Crystal  Space group  Functional  Density [g/cm^3]  Energy above the convex hull of competing phases [meV per atom]  Atomization energy per atom [eV/atom]  Total DOS at the Fermi energy [per eV per atom]
Mn4FeGa  Cm  DFT (r2SCAN)  6.97  57  3.46  0.46